When interstitial B near the interface of HfO2/SiO2 on Si(001) (model 2) (0.0 Å into the amorphous SiO2 from interface 3, the second interface of SiO2 with HfO2, bonded to 2 O at charge +3, bonded to 2 Hf + 1 O at charge -1, Fermi level at the VBM of Si, against α-rhombohedral B) is calculated with HISS (remark: one site in one model; includes a wider rearrangement of the stack; not converged with the cell's size; its depth differs with its charge; not checked against measurements), the formation energy of the +3 charge state is 1.26 eV.
When gaseous AsOCl2 (name: dichlorooxoarsenic) is calculated with binary-encounter-Bethe (BEB) theory on G0W0 levels//ωB97X-D3(BJ) (remark: not checked against measurements), the ⟨σ_ion v⟩ for Maxwellian electrons at kT_e = 2 eV is 1.7e-16 m³/s, the ⟨σ_ion v⟩ for Maxwellian electrons at kT_e = 3 eV is 1.7e-15 m³/s, the ⟨σ_ion v⟩ for Maxwellian electrons at kT_e = 5 eV is 1.3e-14 m³/s and the ⟨σ_ion v⟩ for Maxwellian electrons at kT_e = 10 eV is 7.5e-14 m³/s.
We ran r²SCAN on Si on In's site next to a vacancy of Ga in CuAu-I ordered InGaAs2 (P-4m2) (In and Ga in alternate (001) planes (the real alloy is mostly random), charge -2) (remark: such values missed their lab check; one k-point can split like atoms by about 0.3 eV) and found that its initial-state As 3d core-level binding energy shift relative to the pristine crystal for an atom 1.2 Å from the defect center is -0.60 eV, its initial-state As 3d core-level binding energy shift relative to the pristine crystal for an atom 3.0 Å from the defect center is -0.92 eV, its initial-state As 3d core-level binding energy shift relative to the pristine crystal for an atom 3.1 Å from the defect center is -0.03 eV, its initial-state As 3d core-level binding-energy shift relative to the perfect crystal (single atom 3.2 Å from the defect center, lower value of the 2 inequivalent sites at that distance) is -0.98 eV, its initial-state ΔE_B(As 3d) w.r.t. perfect crystal (one atom at r = 3.2 Å from defect center, higher-valued of 2 site types at this r) is 0.01 eV and its initial-state As 3d core-level binding energy shift relative to the pristine crystal for an atom 4.1 Å from the defect center is -1.00 eV.
We ran r²SCAN+rVV10 on the etch step (*As)2(*AsH)GaCl → the surface without it + GaCl(g) (GaCl leaving; once the site has reacted with 1 HCl) on pristine GaAs(110) (1.35 nm² cell) (remark: not checked against measurements; a spin crossing wasn't calculated; a structure isn't fully relaxed; it's only for a move to another site; the saddle may be that of another motion) and found that its activation energy is 2.67 eV and its reverse barrier height measured from the adsorbed product state is 0.95 eV.
When the reaction SiH2Cl2(g) + NH2* → NH(SiH2Cl)* + HCl(g) (exchange with a surface group; the two bonds swap partners) at a surface In atom on otherwise hydrogen-covered InN(0001) surface (H on three top atoms in four, a neighbouring In bears H, 1.30 nm² cell) is calculated with r²SCAN+rVV10 (remark: the surface rearranged as it relaxed), the zero-point vibrational contribution to ΔE_ads in the pre-reaction state is 0.01 eV and the change in the reaction energy on including ZPE, for separated reactants going to separated products is -0.14 eV.
We ran DD-PBE0 on HSE06 geometries on a pair made of Te at a substitutional site and B at a substitutional site in c-elemental silicon (charge 0, spin 1/2, about Cs symmetry, nucleus: Si with 4 Si at 2.36 Å, 5.8 Å from the atom with the most spin, mean of 2 alike) (remark: the cell is far too small for this state; sensitive to the k-mesh) and found that its net unpaired spin inside the atomic Voronoi polyhedron is 0.006 electrons.
When the O atom (of those within 4 Å) whose 1s level changes most at an O vacancy holding two H (charge 0) in amorphous Ga-Zn mixed oxide with a molar Ga-to-Zn ratio of 1:5 is calculated with r²SCAN ΔSCF (remark: not checked against measurements; a learned potential made the glass; most sites include a lasting rearrangement of the glass), the O 1s core-level shift (CLS) averaged over 8 sites and referenced to the mean O binding energy in the defect-free film is -0.34 eV, the O 1s BE shift vs. the defect-free film's O mean (lowest of 8 sites) is -0.91 eV, the shift in O 1s core-electron binding energy (ΔCEBE) from the O average of the film without defects, maximum of 8 sites is 0.62 eV, the 1σ scatter in ΔE_B(O 1s) over 8 sites is 0.55 eV, the relative O 1s binding energy (O mean in the defect-free film set to zero), mean across the 3 sites with 1 Ga + 2 Zn coordination is -0.37 eV and the O 1s core-level shift (CLS) averaged over the 3 sites with 3 Zn as bonded neighbours and referenced to the mean O binding energy in the defect-free film is -0.74 eV.
When the reactant complex of the gas-phase abstraction Ru(Me-amd)2(CO)2 + CH3 → Ru(CH3NC(CH3)NCH2)(Me-amd)(CO)2 + CH4 (doublet; Me-amd: N,N'-dimethylacetamidinate) is calculated with r²SCAN-D4//ωB97X-D3(BJ) (remark: not checked against measurements), the enthalpy at 298 K with respect to the infinitely separated reactants is -5.4 kJ/mol.
We ran DD-r²SCAN on Si substituting for Hf in o-hafnium(IV) oxide (No. 29) (net spin 1 μB at charge +1 and 0 μB at charge 0) and found that its (1+/0) CTL above the VBM is 1.41 eV and its (1+/0) CTL below the CBM is 5.46 eV.
We ran rev-vdW-DF2 on r²SCAN+rVV10 geometries on one HF molecule in a-GeS2 (at one cell's lowest site, centred 3.04 Å from the nearest atom of the undisturbed glass, closest contacts H to S 2.14 Å and F to S 3.04 Å) (remark: not checked against measurements; a learned potential made the glass) and found that its solution energy E_sol (gas-phase reference, negative = bound) is -0.43 eV.
When Zr diffusion along the (11-22)[1-100] symmetric tilt grain boundary in hcp Ru is calculated with GGA-PBEsol (remark: the same calculation in r2SCAN missed its lab check), the diffusion barrier of the Zr_RuV_Ru pair along [1-100] is 2.91 eV and the diffusion barrier of the Zr_RuV_Ru pair along [11-2-3] is 2.32 eV.
We ran rev-vdW-DF2 on an ordered monolayer of the phosphonic acid C8H19O3P (R-PO(OH)2 → RPO3H* + H*, R = octyl, H* on a surface anion) on bare tetragonal SrTiO3(001), SrO-ended (3.3 molecules per nm², 1 per cell) (remark: this kind of calculation missed its lab check; such tilts were far too large) and found that its chain tilt angle from the surface normal is 56 °.
We ran r²SCAN+rVV10 on the band of the umbrella of CH3 bonded to C (one mode per cell) at the reacting site after the step N-H* + Ru(EtCp)(dmpd) → N-Ru(EtCp)* + Hdmpd (dmpd = 2,4-dimethylpentadienyl) on β-Si3N4(0001) with NH2 and NH coverages of 6.0 and 6.0 nm⁻² (1.5 nm² cell) (remark: such values missed their lab check in r2SCAN+rVV10; the product may have lower forms) and found that its harmonic vibrational frequency is 1387 cm-1.
When the reaction O-Ta(NMe2)4* + H2O + H2O → O-Ta(NMe2)3(OH)* + HNMe2 + H2O (co-reactant's ligand exchange; following O-H* + Ta(NMe2)5 → O-Ta(NMe2)4* + HNMe2; the grafted Ta is bonded to one O of the surface) on low-cristobalite SiO2(101) carrying 4.9 single (Q³) SiOH groups per 100 Å² (1.63 nm² cell) is calculated with transition-state theory on rev-vdW-DF2//r²SCAN+rVV10 (remark: r2SCAN+rVV10 missed its lab check on barriers; a barrierless path may exist; the products lie above the transition state), the log10 k for the surface reaction of the adsorbed reactant (k in s⁻¹, 100 °C) is 8.5, the log10 k for the surface reaction of the adsorbed reactant (k in s⁻¹, 200 °C) is 9.0, the log10 k for the surface reaction of the adsorbed reactant (k in s⁻¹, 300 °C) is 9.3 and the log10 k for the surface reaction of the adsorbed reactant (k in s⁻¹, 400 °C) is 9.5.
When the ligand transfer F* + MoO2Cl2 → Cl* + MoO2FCl, which hands Cl to a top Zn atom (originally bonded to 4 F and 1 O) on surface-fluorinated wurtzite ZnO(10-10), θ(F) = 11.9 nm⁻² (1.34 nm² cell) is calculated with ωB97M-V//r²SCAN+rVV10 (remark: not checked against measurements; other bonds change too; the surface is metastable, as it has a lower form), the adsorption energy of the reactant in the initial state, negative when bound is -0.88 eV, the net reaction energy including product desorption, relative to the separated reactants is -0.50 eV and the reaction energy before product desorption, relative to the separated reactants is -0.53 eV.
We ran r²SCAN on an O atom (bonded to 1 In and 3 Zn at 1.93 to 2.37 Å) in amorphous multicomponent oxide with In, Ga and Zn cations in a mole ratio of 5:1:6 (defect-free, quenched sample 7) (remark: such values missed their lab check; a learned potential made the glass) and found that its ¹⁷O quadrupolar coupling constant C_Q is 3.13 MHz and its η (EFG) is 0.77.